Relaxed structures from a DFT study of the reaction SiH4(g) + NH2* → NH(SiH3)* + H2(g) (exchange with a surface group; the molecule's Si atom gives one of its own H atoms to the leaving group, and takes the surface's) at a surface In atom on otherwise clean InN(10-10)

They can include metastable forms and reference structures, such as a clean host or a free molecule. Learned potentials proposed many of the starting structures, and made any amorphous part.

A slab (H21In48N49Si), relaxed in r2SCAN+rVV10 with the first 48 atoms held:
119
Lattice="14.1508 0 0 0 11.4112 0 0 0 25" pbc="T T F"
H 0 5.147 6
H 3.538 5.147 6
H 7.075 5.147 6
H 10.613 5.147 6
H 0 10.852 6
H 3.538 10.852 6
H 7.075 10.852 6
H 10.613 10.852 6
H 0 2.487 6.701
H 3.538 2.487 6.701
H 7.075 2.487 6.701
H 10.613 2.487 6.701
H 0 8.193 6.701
H 3.538 8.193 6.701
H 7.075 8.193 6.701
H 10.613 8.193 6.701
In 0 0 7.658
In 3.538 0 7.658
In 7.075 0 7.658
In 10.613 0 7.658
N 0 2.165 7.658
N 3.538 2.165 7.658
N 7.075 2.165 7.658
N 10.613 2.165 7.658
In 0 5.706 7.658
In 3.538 5.706 7.658
In 7.075 5.706 7.658
In 10.613 5.706 7.658
N 0 7.87 7.658
N 3.538 7.87 7.658
N 7.075 7.87 7.658
N 10.613 7.87 7.658
In 1.769 2.853 8.68
In 5.307 2.853 8.68
In 8.844 2.853 8.68
In 12.382 2.853 8.68
N 1.769 5.018 8.68
N 5.307 5.018 8.68
N 8.844 5.018 8.68
N 12.382 5.018 8.68
In 1.769 8.558 8.68
In 5.307 8.558 8.68
In 8.844 8.558 8.68
In 12.382 8.558 8.68
N 1.769 10.723 8.68
N 5.307 10.723 8.68
N 8.844 10.723 8.68
N 12.382 10.723 8.68
N 1.768 2.133 10.695
N 5.304 2.13 10.693
N 8.834 2.14 10.71
N 12.39 2.136 10.711
In 8.846 5.649 10.736
In 12.384 5.648 10.743
In 1.763 5.652 10.733
In 5.308 5.668 10.719
N 1.768 7.832 10.703
N 5.311 7.842 10.703
N 8.844 7.83 10.704
N 12.382 7.831 10.703
In 1.768 11.368 10.735
In 5.304 11.366 10.733
In 8.847 11.371 10.735
In 12.386 11.367 10.738
In 0.018 2.839 11.725
In 3.54 2.841 11.707
In 7.05 2.832 11.722
In 10.613 2.841 11.7
N 3.553 5.003 11.748
In -0.001 8.551 11.698
In 3.535 8.552 11.69
In 7.08 8.559 11.691
In 10.615 8.551 11.695
N 0.003 4.995 11.773
N 7.061 4.993 11.764
N 10.609 4.997 11.774
N 0.002 10.705 11.772
N 3.538 10.7 11.762
N 7.076 10.709 11.765
N 10.614 10.705 11.765
N 3.535 2.159 13.73
N 0.018 2.119 13.807
N 7.057 2.144 13.793
N 10.613 2.115 13.788
In 3.482 5.641 13.819
In 7.112 5.657 13.829
N 0.007 7.809 13.779
N 3.552 7.8 13.776
N 7.065 7.811 13.783
N 10.611 7.816 13.78
In 3.526 0.008 13.86
In 0.02 5.648 13.894
In 10.617 5.66 13.892
In 0.005 11.374 13.892
In 7.089 11.395 13.871
In 10.62 11.37 13.883
In 1.779 8.701 14.533
In 5.301 8.747 14.504
In 8.842 8.705 14.54
In 12.389 8.695 14.543
In 8.839 2.988 14.554
In 12.391 2.992 14.553
In 1.792 2.944 14.682
In 5.287 2.778 14.826
N 5.303 4.941 14.77
N 1.781 5.007 14.843
N 8.836 5.017 14.837
N 12.386 5.015 14.826
N 1.783 10.718 14.818
N 8.844 10.723 14.819
N 12.385 10.715 14.824
N 5.304 10.757 14.812
H 5.296 5.261 15.74
H 5.092 0.932 16.599
H 2.192 2.224 16.575
N 4.911 1.931 16.721
Si 3.469 2.305 17.498
H 3.421 3.732 17.897
H 3.073 1.399 18.602
